Computed values

Pd3InSn2 in P-6m2, at p = 2 GPa | HSE | density of states within about 0.2 eV of the Fermi level 0.296 states/eV per atom